First-principles data

compound, system, theory, interatomic separation r(Ga-Se) for the 4 Se atoms closest to Ga [Å], stretching force constant between gallium and each of its 4 nearest selenium atoms [eV/Å²]
ZnSe, "Ga at the Zn position (GaZn), charge state +1", r²SCAN, 2.43, 5.4